When Pb4SSe2Te (I-42m) is calculated with DFT (r2SCAN), the density is 5.832 g/cm³, the mean distance to the nearest neighbour is 2.920 Å, the lattice constant a is 6.879 Å, the lattice constant c is 13.79 Å and the mean distance from the Pb site to its 4 nearest neighbours is 2.985 Å.

We ran DFT (r2SCAN) on Hf4Nb3C6 (R-3m) and found that its density is 9.912 g/cm³, its mean distance to the nearest neighbour is 2.191 Å, its lattice constant a is 3.289 Å, its lattice constant c is 57.13 Å and its mean distance from the Hf site to its first shell of neighbours is 2.154 Å.

We ran DFT (PBEsol) on VFeCoNi (Pmmm) (remark: doubtful) and found that its density is 8.668 g/cm³, its mean distance to the nearest neighbour is 2.468 Å, its lattice constant a is 3.464 Å, its lattice constant b is 3.517 Å, its lattice constant c is 3.529 Å and its mean distance from the Ni site to its 12 nearest neighbours is 2.477 Å.

We ran DFT (r2SCAN) on TaIr (Pm-3m) and found that its density is 18.96 g/cm³, its mean distance to the nearest neighbour is 2.769 Å, its lattice constant a is 3.197 Å and its mean distance from the Ta site to its 8 nearest neighbours is 2.769 Å.

We ran DFT (PBEsol) on Co3NiAl6 (Amm2) and found that its density is 5.415 g/cm³, its mean distance to the nearest neighbour is 2.435 Å, its lattice constant a is 4.169 Å, its lattice constant b is 4.168 Å, its lattice constant c is 14.02 Å and its mean distance from the Co site to its 14 nearest neighbours is 2.667 Å.

When Pb4Al6O12Te (I-43m) is calculated with hybrid DFT (HSE06), the density is 5.216 g/cm³, the mean distance to the nearest neighbour is 1.946 Å, the lattice constant a is 9.414 Å and the mean distance from the Pb site to its 3 nearest neighbours is 2.501 Å.

We ran DFT (PBEsol) on Y2NiZnO6 (C2/m) and found that its density is 6.215 g/cm³, its mean distance to the nearest neighbour is 1.952 Å, its lattice constant a is 9.167 Å, its lattice constant b is 5.220 Å, its lattice constant c is 5.349 Å and its β of the conventional cell is 123.8 °.

When In4AlP3Sb2 (Imm2) is calculated with DFT (r2SCAN), the density is 4.866 g/cm³, the mean distance to the nearest neighbour is 2.602 Å, the lattice constant a is 4.285 Å, the lattice constant b is 4.314 Å, the lattice constant c is 30.38 Å and the mean distance from the In site to its 4 nearest neighbours is 2.656 Å.

We ran DFT (r2SCAN) on Mo3Rh4Co (Cmm2) and found that its density is 11.23 g/cm³, its mean distance to the nearest neighbour is 2.626 Å, its lattice constant a is 5.388 Å, its lattice constant b is 7.563 Å, its lattice constant c is 5.503 Å and its mean distance from the Rh site to its 12 nearest neighbours is 2.714 Å.

We ran hybrid DFT (HSE06) on Rb2CdGe (Cmcm) and found that its density is 3.854 g/cm³, its mean distance to the nearest neighbour is 3.197 Å, its lattice constant a is 11.12 Å, its lattice constant b is 8.373 Å, its lattice constant c is 6.589 Å and its mean distance from the Ge site to its 2 nearest neighbours is 2.623 Å.

When W6NiGa (Pm-3) (+1.2% biaxial strain in the (110) plane) is calculated with DFT (r2SCAN), the density is 16.78 g/cm³, the mean distance to the nearest neighbour is 2.544 Å, the shortest distance from W to its first shell of neighbours is 2.466 Å, the longest distance from W to its first shell of neighbours is 3.063 Å and the strain normal to the (110) plane is -1.010 %.

We ran DFT (r2SCAN) on Ga8In4AsPSb10 (Cm) and found that its density is 5.456 g/cm³, its mean distance to the nearest neighbour is 2.635 Å, its lattice constant a is 43.67 Å, its lattice constant b is 4.375 Å, its lattice constant c is 7.571 Å and its β of the conventional cell is 99.95 °.

We ran DFT (PBEsol) on Ni7Sb (P-6m2) and found that its density is 9.679 g/cm³, its mean distance to the nearest neighbour is 2.477 Å, its lattice constant a is 5.062 Å, its lattice constant c is 4.117 Å and its mean distance from the Sb site to its 12 nearest neighbours is 2.547 Å.

When LiNbRhIn (F-43m) is calculated with hybrid DFT (HSE06), the density is 8.499 g/cm³, the mean distance to the nearest neighbour is 2.721 Å, the lattice constant a is 6.284 Å and the mean distance from the In site to its 8 nearest neighbours is 2.721 Å.

When K5H4Br (R-3m) is calculated with DFT (r2SCAN), the density is 1.823 g/cm³, the mean distance to the nearest neighbour is 2.914 Å, the lattice constant a is 4.157 Å, the lattice constant c is 51.03 Å and the mean distance from the Br site to its 6 nearest neighbours is 3.201 Å.

We ran DFT (r2SCAN) on Hf3AuN (Pm-3m) (-1% (110) biaxial strain) and found that its density is 14.86 g/cm³, its mean distance to the nearest neighbour is 2.359 Å, its shortest distance from N to its first shell of neighbours is 2.171 Å, its longest distance from N to its first shell of neighbours is 2.192 Å and its strain normal to the (110) plane is 0.898 %.

We ran DFT (r2SCAN) on AuCu4In (Cmmm) and found that its density is 11.21 g/cm³, its mean distance to the nearest neighbour is 2.548 Å, its lattice constant a is 4.273 Å, its lattice constant b is 9.181 Å, its lattice constant c is 4.274 Å and its mean distance from the Cu site to its 12 nearest neighbours is 2.727 Å.

When TiCo5 (F-43m) (+0.75% (001) biaxial strain) is calculated with DFT (PBEsol), the density is 8.300 g/cm³, the mean distance to the nearest neighbour is 2.412 Å, the shortest distance from Co to its first shell of neighbours is 2.280 Å, the longest distance from Co to its first shell of neighbours is 2.813 Å and the strain normal to the (001) plane is -0.725 %.

When Ni3Te2 (Cmcm) is calculated with DFT (r2SCAN), the density is 8.763 g/cm³, the mean distance to the nearest neighbour is 2.543 Å, the lattice constant a is 3.750 Å, the lattice constant b is 12.32 Å, the lattice constant c is 7.073 Å and the mean distance from the Ni site to its first shell of neighbours is 2.711 Å.

We ran rev-vdW-DF2 on S (C2/m) (at 6 GPa) and found that its density is 2.863 g/cm³, its mean distance to the nearest neighbour is 1.891 Å and its mean distance from the S site to its first shell of neighbours is 1.891 Å. In the lab, S (S8 molecular solid, Fddd) at ambient pressure shows a density of 2.07 g/cm³ (298 K).

We ran r2SCAN+D3(BJ) on Sn2C3 (Imma) and found that its density is 4.693 g/cm³, its mean distance to the nearest neighbour is 1.944 Å, its lattice constant a is 2.656 Å, its lattice constant b is 29.86 Å, its lattice constant c is 4.881 Å and its mean distance from the Sn site to its first shell of neighbours is 2.656 Å.

We ran DFT (PBEsol) on MnGaSn (I4/mmm) ((100)-layered antiferromagnetic order) and found that its density is 7.718 g/cm³ and its mean distance to the nearest neighbour is 2.641 Å.

We ran hybrid DFT (HSE06) on Ta4Ir5Bi5 (I-4) and found that its density is 14.72 g/cm³, its mean distance to the nearest neighbour is 2.631 Å, its lattice constant a is 9.870 Å, its lattice constant c is 6.324 Å and its mean distance from the Bi site to its first shell of neighbours is 2.969 Å.

When Pb4Te3Se (Pm-3m) is calculated with DFT (PBEsol), the density is 8.368 g/cm³, the mean distance to the nearest neighbour is 3.175 Å, the lattice constant a is 6.350 Å and the mean distance from the Pb site to its 6 nearest neighbours is 3.175 Å.